First-principles data

Calculations on an O atom (bonded to 2 Ga and 1 Zn; 2.60 Å from the defect) at interstitial H (charge -1; as H on metal; nearest metals Zn at 1.7 Å, In at 1.9 Å, Zn at 2.6 Å, Ga at 2.8 Å and Ga at 3.0 Å) in amorphous InGaZnO4 quenched at 270 K/ps with r2SCAN (remark: such values missed their lab check; a learned potential made the glass; usually not the lowest form at this charge) yield a ¹⁷O quadrupolar coupling constant C_Q of 5.71 MHz and an asymmetry ηQ of the quadrupole coupling tensor of 0.38.